First-principles data

We ran r²SCAN on tetragonal BaMgAu [P4/nmm] (remark: without LO-TO splitting) and found that its highest Γ-point phonon frequency is 251 cm-1.